Calculated properties

At the HSE06 level, Mn replacing Hf in monoclinic HfO2 (most stable configuration of each charge state) (remark: the supercell may bias an open shell's anisotropy; not checked against measurements) shows a P_min (q = -1, EF at VBM), lowest principal value of the elastic dipole tensor Pij (P > 0 for expansion) of -6.3 eV, a middle eigenvalue of the elastic dipole tensor, charge state -1, EF at the valence band maximum (positive for lattice expansion) of 0.6 eV and a highest elastic dipole principal value for the defect with charge -1, Fermi level at the top of the valence band (expansion positive) of 1.7 eV. According to DD-r²SCAN, the Si vacancy in zinc-blende SiGe (atomically ordered alloy, global-minimum geometry for each charge state q) (remark: not checked against measurements) has a P_min (q = +1, EF at VBM), lowest principal value of the elastic dipole tensor Pij (P > 0 for expansion) of -6.2 eV, a middle eigenvalue of the elastic dipole tensor, charge state +1, EF at the valence band maximum (positive for lattice expansion) of -5.5 eV and a highest elastic dipole principal value for the defect with charge +1, Fermi level at the top of the valence band (expansion positive) of 0.6 eV. According to r²SCAN, an interstitial H atom in alpha-Ta (ground-state configuration along the migration path) (remark: the same calculation in PBEsol missed its lab check) has an algebraically smallest eigenvalue of Pij, the elastic dipole tensor (positive if the crystal expands) of 3.3 eV, a second-largest principal component of the elastic dipole tensor (positive if the defect expands the lattice) of 3.3 eV and a largest principal value of the elastic dipole tensor (positive for lattice expansion) of 3.8 eV. According to r²SCAN, interstitial Zr in monoclinic ZrO2 [P21/c] (in its lowest form at each charge) (remark: not checked against measurements) has a P_min (q = +2, EF at VBM), lowest principal value of the elastic dipole tensor Pij (P > 0 for expansion) of 8.7 eV, a middle eigenvalue of the elastic dipole tensor, charge state +2, EF at the valence band maximum (positive for lattice expansion) of 22.4 eV and a highest elastic dipole principal value for the defect with charge +2, Fermi level at the top of the valence band (expansion positive) of 25.0 eV. According to HSE06, a vacancy of O next to a vacancy of O in theta-Al2O3 [C2/m] (in its lowest form at each charge) (remark: the supercell may bias an open shell's anisotropy; not checked against measurements) has a P_min (q = -1, EF at VBM), lowest principal value of the elastic dipole tensor Pij (P > 0 for expansion) of -6.5 eV, a middle eigenvalue of the elastic dipole tensor, charge state -1, EF at the valence band maximum (positive for lattice expansion) of -1.6 eV and a highest elastic dipole principal value for the defect with charge -1, Fermi level at the top of the valence band (expansion positive) of 2.2 eV. At the r²SCAN level, interstitial Be in bixbyite In2O3 [Ia-3] (in the lowest form on its migration path) (remark: a rival form or path lies close; not checked against measurements) shows a P_min (q = +2, EF at VBM), lowest principal value of the elastic dipole tensor Pij (P > 0 for expansion) of 10.6 eV, a middle eigenvalue of the elastic dipole tensor, charge state +2, EF at the valence band maximum (positive for lattice expansion) of 11.1 eV and a highest elastic dipole principal value for the defect with charge +2, Fermi level at the top of the valence band (expansion positive) of 15.1 eV. At the r²SCAN level, the H–F complex (H_i–F_O) in cubic MgO [Fm-3m] (most stable configuration of each charge state) (remark: not checked against measurements) shows a lowest eigenvalue of the elastic dipole tensor in charge state 0 (positive for lattice expansion) of 8.2 eV, a P2 (q = 0), elastic dipole tensor eigenvalue with P1 ≤ P2 ≤ P3 (positive for expansion) of 8.2 eV and a maximum eigenvalue of the elastic dipole tensor Pij for q = 0 (positive = expansive) of 18.4 eV. At the r²SCAN level, an interstitial Ar atom in wurtzite GaN (ground-state configuration along the migration path) (remark: not checked against measurements) shows a lowest eigenvalue of the elastic dipole tensor in charge state 0 (positive for lattice expansion) of 17.8 eV, a P2 (q = 0), elastic dipole tensor eigenvalue with P1 ≤ P2 ≤ P3 (positive for expansion) of 17.8 eV and a maximum eigenvalue of the elastic dipole tensor Pij for q = 0 (positive = expansive) of 43.3 eV. According to HSE06, Zn on Si's site in 4H-SiC [P63mc] (in its lowest form at each charge) (remark: the spin is unsure; not checked against measurements) has a lowest eigenvalue of the elastic dipole tensor in charge state 0 (positive for lattice expansion) of 4.6 eV, a P2 (q = 0), elastic dipole tensor eigenvalue with P1 ≤ P2 ≤ P3 (positive for expansion) of 4.6 eV and a maximum eigenvalue of the elastic dipole tensor Pij for q = 0 (positive = expansive) of 13.0 eV. At the HSE06 level, N on Si's site next to Zn on Si's site in diamond cubic Si [Fd-3m] (in its lowest form at each charge) shows a lowest eigenvalue of the elastic dipole tensor in charge state 0 (positive for lattice expansion) of -19.7 eV, a P2 (q = 0), elastic dipole tensor eigenvalue with P1 ≤ P2 ≤ P3 (positive for expansion) of -12.8 eV and a maximum eigenvalue of the elastic dipole tensor Pij for q = 0 (positive = expansive) of -8.1 eV. According to r²SCAN, the vacancy–P complex (V_In–P_In) in zinc-blende InP (most stable configuration of each charge state) has a P_min (q = -1, EF at VBM), lowest principal value of the elastic dipole tensor Pij (P > 0 for expansion) of -18.0 eV, a middle eigenvalue of the elastic dipole tensor, charge state -1, EF at the valence band maximum (positive for lattice expansion) of -17.1 eV and a highest elastic dipole principal value for the defect with charge -1, Fermi level at the top of the valence band (expansion positive) of -13.5 eV. According to HSE06, C on O's site in hexagonal La2O3 [P-3m1] (in its lowest form at each charge) (remark: the supercell may bias an open shell's anisotropy; not checked against measurements) has a lowest eigenvalue of the elastic dipole tensor in charge state 0 (positive for lattice expansion) of 4.4 eV, a P2 (q = 0), elastic dipole tensor eigenvalue with P1 ≤ P2 ≤ P3 (positive for expansion) of 5.2 eV and a maximum eigenvalue of the elastic dipole tensor Pij for q = 0 (positive = expansive) of 7.8 eV. According to DD-r²SCAN, the H–C complex (H_i–C_O) in monoclinic ZrHfO4 [Pc] (atomically ordered alloy, global-minimum geometry for each charge state q) (remark: not checked against measurements) has a P_min (q = -1, EF at VBM), lowest principal value of the elastic dipole tensor Pij (P > 0 for expansion) of 6.4 eV, a middle eigenvalue of the elastic dipole tensor, charge state -1, EF at the valence band maximum (positive for lattice expansion) of 10.9 eV and a highest elastic dipole principal value for the defect with charge -1, Fermi level at the top of the valence band (expansion positive) of 14.3 eV. According to r²SCAN, Tc replacing Al in 2H-AlN (most stable configuration of each charge state) (remark: not checked against measurements) has a lowest eigenvalue of the elastic dipole tensor in charge state 0 (positive for lattice expansion) of 1.3 eV, a P2 (q = 0), elastic dipole tensor eigenvalue with P1 ≤ P2 ≤ P3 (positive for expansion) of 8.2 eV and a maximum eigenvalue of the elastic dipole tensor Pij for q = 0 (positive = expansive) of 8.2 eV. According to r²SCAN, N replacing Si in C54 TiSi2 [Fddd] (remark: not checked against measurements) has an algebraically smallest eigenvalue of Pij, the elastic dipole tensor (positive if the crystal expands) of -12.4 eV, a second-largest principal component of the elastic dipole tensor (positive if the defect expands the lattice) of -3.7 eV and a largest principal value of the elastic dipole tensor (positive for lattice expansion) of 1.0 eV. At the r²SCAN level, an interstitial H atom in zinc-blende BN (ground-state configuration along the migration path) (remark: not checked against measurements) shows a P_min (q = -1, EF at VBM), lowest principal value of the elastic dipole tensor Pij (P > 0 for expansion) of 10.2 eV, a middle eigenvalue of the elastic dipole tensor, charge state -1, EF at the valence band maximum (positive for lattice expansion) of 10.2 eV and a highest elastic dipole principal value for the defect with charge -1, Fermi level at the top of the valence band (expansion positive) of 13.5 eV. According to r²SCAN, S replacing O in monoclinic Ga2O3 (most stable configuration of each charge state) (remark: not checked against measurements) has a P_min (q = +2, EF at VBM), lowest principal value of the elastic dipole tensor Pij (P > 0 for expansion) of 2.9 eV, a middle eigenvalue of the elastic dipole tensor, charge state +2, EF at the valence band maximum (positive for lattice expansion) of 15.9 eV and a highest elastic dipole principal value for the defect with charge +2, Fermi level at the top of the valence band (expansion positive) of 20.3 eV. According to r²SCAN, the vacancy–Mg complex (V_O–Mg_Si) in α-quartz SiO2 [P3221] (most stable configuration of each charge state) (remark: not checked against measurements) has a P_min (q = -2, EF at VBM), lowest principal value of the elastic dipole tensor Pij (P > 0 for expansion) of -2.4 eV, a middle eigenvalue of the elastic dipole tensor, charge state -2, EF at the valence band maximum (positive for lattice expansion) of 4.0 eV and a highest elastic dipole principal value for the defect with charge -2, Fermi level at the top of the valence band (expansion positive) of 6.2 eV. At the HSE06 level, a vacancy of Ge next to interstitial O in diamond-cubic Ge [Fd-3m] (in its lowest form at each charge) shows a lowest eigenvalue of the elastic dipole tensor in charge state 0 (positive for lattice expansion) of -12.2 eV, a P2 (q = 0), elastic dipole tensor eigenvalue with P1 ≤ P2 ≤ P3 (positive for expansion) of -11.2 eV and a maximum eigenvalue of the elastic dipole tensor Pij for q = 0 (positive = expansive) of 3.8 eV. According to HSE06, the O–H complex (O_i–H_i) in beta-Si3N4 (most stable configuration of each charge state) (remark: not checked against measurements) has a P_min (q = +1, EF at VBM), lowest principal value of the elastic dipole tensor Pij (P > 0 for expansion) of 3.4 eV, a middle eigenvalue of the elastic dipole tensor, charge state +1, EF at the valence band maximum (positive for lattice expansion) of 3.6 eV and a highest elastic dipole principal value for the defect with charge +1, Fermi level at the top of the valence band (expansion positive) of 8.9 eV. At the r²SCAN level, the H–vacancy complex (H_i–V_P) in zinc-blende GaP [F-43m] (most stable configuration of each charge state) (remark: not checked against measurements) shows a P_min (q = -1, EF at VBM), lowest principal value of the elastic dipole tensor Pij (P > 0 for expansion) of -16.1 eV, a middle eigenvalue of the elastic dipole tensor, charge state -1, EF at the valence band maximum (positive for lattice expansion) of -4.4 eV and a highest elastic dipole principal value for the defect with charge -1, Fermi level at the top of the valence band (expansion positive) of 1.6 eV. At the DD-r²SCAN level, Zn replacing Cu in cuprite (Cu2O) (most stable configuration of each charge state) (remark: not checked against measurements) shows a P_min (q = +1, EF at VBM), lowest principal value of the elastic dipole tensor Pij (P > 0 for expansion) of 1.6 eV, a middle eigenvalue of the elastic dipole tensor, charge state +1, EF at the valence band maximum (positive for lattice expansion) of 1.6 eV and a highest elastic dipole principal value for the defect with charge +1, Fermi level at the top of the valence band (expansion positive) of 3.1 eV. According to DD-r²SCAN, Ru replacing Ge in tetragonal GeO2 (most stable configuration of each charge state) (remark: the supercell may bias an open shell's anisotropy; not checked against measurements) has a lowest eigenvalue of the elastic dipole tensor in charge state 0 (positive for lattice expansion) of 4.2 eV, a P2 (q = 0), elastic dipole tensor eigenvalue with P1 ≤ P2 ≤ P3 (positive for expansion) of 7.6 eV and a maximum eigenvalue of the elastic dipole tensor Pij for q = 0 (positive = expansive) of 13.1 eV. According to DD-r²SCAN, an interstitial H atom in C-type Sc2O3 (most stable configuration of each charge state) (remark: not checked against measurements) has a P_min (q = +1, EF at VBM), lowest principal value of the elastic dipole tensor Pij (P > 0 for expansion) of 1.0 eV, a middle eigenvalue of the elastic dipole tensor, charge state +1, EF at the valence band maximum (positive for lattice expansion) of 2.7 eV and a highest elastic dipole principal value for the defect with charge +1, Fermi level at the top of the valence band (expansion positive) of 5.0 eV.